compound & symmetry & case & method & remark & result \\
\hline
Hf2PNSe & R3m & - & r2SCAN+rVV10 & - & density 8.91 g/cc; signed distance to the hull of all other phases (positive above) 145 meV atom⁻¹; cohesive energy (E_coh) 6.39 eV atom⁻¹; density of states at the Fermi level 0.22 per eV per atom \\
Al2RuO5 & C2/c & - & r2SCAN+U & - & V/N 9.3 A^3/atom \\
Mn6 Sc2 W1 & I41/amd & - & DFT-r2SCAN & - & ΔHf 0.02 eV atom⁻¹ \\
Mo2 O6 Ta1 & P42nm & - & DFT-HSE06 & - & average altermagnetic splitting ⟨ΔE⟩ from HSE06 0.102 eV \\
Ba6 F24 H1 In4 N1 O1 & P1 & - & DFT-HSE06 & - & calculated band gap 3.47 eV \\
Au3 P3 V2 & C2/m & - & r2SCAN+rVV10 & the magnetic order is undecided & net spin moment 0.03 μB/atom \\
Sc4FePd3Sb4 & P-43m & (210) surface & r2SCAN+rVV10 & - & vacuum work function 3.86 eV \\
CsTe3I & P2/c & - & DFT-r2SCAN & - & net spin moment 0.00 μB/atom \\
Co1 Cu1 Mg1 Ni1 Se4 & P3m1 & - & r2SCAN+rVV10 & - & density 6.18 g/cc; signed distance to the hull of all other phases (positive above) 114 meV atom⁻¹; cohesive energy (E_coh) 3.84 eV atom⁻¹; density of states at the Fermi level 0.20 per eV per atom \\
SrScO & P2/m & - & DFT-r2SCAN & - & ΔHf -2.09 eV atom⁻¹ \\
Ag1 H4 In2 O6 & P-1 & (01-1) facet & r2SCAN+rVV10 & may be polar & surface energy σ 1.18 J m-2 \\
Bi1 Fe4 La1 O9 & Pmc21 & - & r2SCAN+U & - & max. atomic moment 3.92 Bohr magnetons; μ_0M_s 0.00 T; energetic preference for ferromagnetism over the lowest-lying alternative ordering -210.2 meV per magnetic atom \\
Li6O2(O2) & P-3m1 & - & PET-MAD, harmonic, on a structure that the potential relaxed and DFT didn't & - & MLIP-predicted lowest ω_opt(Γ) (< 0 if imaginary) -170 cm⁻¹; ML-potential frequency of the top Gamma-point phonon excluding the LO shift 933 cm⁻¹; MLIP-predicted frequency of the softest cell-doubling mode (negative for an unstable mode) -170 cm⁻¹; MLIP minimum phonon frequency ω_min (negative if imaginary, otherwise 0) -170 cm⁻¹; phonon ω_max (MLIP) 943 cm⁻¹ \\
KV2I6 & C2/m & - & r2SCAN+U+rVV10 & - & density 4.37 g/cc; signed distance to the hull of all other phases (positive above) 44 meV atom⁻¹ \\
As4 Cr1 Mg5 & R3m & - & r2SCAN+rVV10 & - & density 3.86 g/cc; signed distance to the hull of all other phases (positive above) 75 meV atom⁻¹; cohesive energy (E_coh) 3.14 eV atom⁻¹; density of states at the Fermi level 0.09 per eV per atom \\
C2 Ce1 Cs1 N4 & C2/c & - & DFT-r2SCAN & the magnetic order is undecided & net spin moment 0.00 μB/atom \\
CaFeIn3O4 & Cm & - & DFT-r2SCAN & - & V/N 14.1 A^3/atom \\
Cu8Fe4Sc4Sn2O21 & P1 & - & r2SCAN+U & the magnetic order is undecided & max. atomic moment 4.03 Bohr magnetons; μ_0M_s 0.00 T; energetic preference for ferromagnetism over the lowest-lying alternative ordering -139 meV per magnetic atom \\
Co3Zn3C & Fd-3m & (331) surface, no spin & DFT-PBEsol & - & surface energy σ 1.44 J m-2 \\
WRe4OsC3 & Cmc21 & - & DFT-r2SCAN & - & shear modulus μ 267 GPa; tensile modulus 659 GPa \\
Bi1 Co1 Ge1 O5 & Pbam & - & r2SCAN+U+rVV10 & the magnetic order is undecided & net spin moment 0.38 μB/atom \\
AgAuCF6 & P21 & - & r2SCAN+rVV10 & - & ΔHf -1.54 eV atom⁻¹ \\
cristobalite-type BPO4 & - & (100) facet & DFT-r2SCAN & - & surface energy σ 0.81 J m-2 \\
Pt2TiSiS6 & P63/mmc & - & r2SCAN+rVV10 & - & V/N 17.6 A^3/atom \\